Relaxed structures from a DFT study of the aqueous cleavage of the Si-O bond of Si(OSiH3)2(O⁻)-OSiH3 (a cluster model of SiO2 in an alkali) by OH⁻; 3 further explicit waters

They can include metastable forms and fragments. Learned potentials proposed many of the starting structures.

The reactants' complex (16 H, 8 O and 4 Si atoms, charge -2, singlet), relaxed in B3LYP-D4 in a continuum of water:
28
pbc="F F F"
O -1.879 0.747 -0.303
Si -0.659 -0.075 -0.846
O 0.614 0.866 -1.309
Si 2.247 1.013 -1.303
O -1.016 -1.024 -2.153
Si -0.338 -1.542 -3.558
O -0.02 -1.129 0.274
Si 0.19 -2.757 0.417
O -1.101 3.131 0.835
O 1.411 0.409 2.307
O -0.503 1.973 3.164
O -2.44 0.318 2.35
H 2.884 -0.215 -0.766
H 2.711 1.233 -2.694
H 2.643 2.176 -0.473
H -0.826 -2.912 -3.838
H -0.728 -0.644 -4.674
H 1.142 -1.557 -3.447
H 0.86 -3.302 -0.79
H 1.037 -2.997 1.608
H -1.117 -3.438 0.589
H -1.389 2.309 0.364
H 0.698 1.026 2.682
H 0.94 -0.135 1.652
H -0.46 2.386 4.037
H -0.867 2.795 1.749
H -1.755 0.928 2.751
H -2.28 0.417 1.377

The products' complex (16 H, 8 O and 4 Si atoms, charge -2, singlet), relaxed in B3LYP-D4 in a continuum of water:
28
pbc="F F F"
O 1.553 -0.382 1.365
Si 1.35 -0.381 -0.204
O 2.769 -0.589 -1.039
Si 3.34 -1.507 -2.273
O 0.406 -1.662 -0.685
Si -0.891 -2.134 -1.561
O -1.276 1.995 0.511
Si -2.141 3.253 0.007
O 0.7 0.99 -0.831
O -0.338 -1.687 2.626
O 0.522 1.85 2.527
O -2.434 -0.283 1.337
H 2.47 -1.384 -3.471
H 4.703 -1.032 -2.609
H 3.406 -2.939 -1.883
H -0.434 -2.895 -2.753
H -1.687 -0.968 -2.018
H -1.75 -3.019 -0.738
H -1.956 4.472 0.859
H -3.614 2.981 0.001
H -1.797 3.676 -1.388
H -0.08 1.399 -0.326
H 0.421 -1.203 2.164
H -0.297 -1.396 3.548
H 0.97 1.044 2.157
H -0.188 2.012 1.853
H -2.009 0.564 1.03
H -1.718 -0.774 1.795

An intermediate (16 H, 8 O and 4 Si atoms, charge -2, singlet), relaxed in B3LYP-D4 in a continuum of water:
28
pbc="F F F"
O 0.366 -0.923 -0.625
Si 0.35 0.289 0.454
O 1.104 -0.689 1.775
Si 1.57 -2.232 1.581
O -1.021 0.516 1.439
Si -1.381 -0.122 2.902
O -0.414 1.503 -0.718
Si -1.893 2.167 -0.651
O 1.037 1.565 -3.014
O 2.173 -0.948 -2.431
O 1.655 1.372 0.609
O -1.699 -1.293 -2.123
H 2.14 -2.684 2.888
H 0.475 -3.19 1.268
H 2.652 -2.428 0.575
H -0.492 0.354 3.992
H -2.758 0.347 3.226
H -1.414 -1.607 2.916
H -2.072 3.001 -1.876
H -3.001 1.169 -0.66
H -2.111 3.073 0.511
H 1.527 0.718 -2.925
H 3.033 -0.886 -1.991
H 1.479 -0.952 -1.669
H 1.516 2.139 0.035
H 0.474 1.58 -2.198
H -2.403 -0.731 -1.771
H -0.892 -1.108 -1.519
